DFT results

Task: estimate the DFT-r2SCAN result for GdZrAu2Ga2 [P-6m2, hexagonal].
Answer: Im ε_inter at ħω = 0.5 eV 16, Im ε_inter at ħω = 0.75 eV 6.2, Im ε_inter at ħω = 1 eV 13, Im ε_inter at ħω = 1.25 eV 26, Im ε_inter at ħω = 1.5 eV 28 and Im ε_inter at ħω = 2 eV 21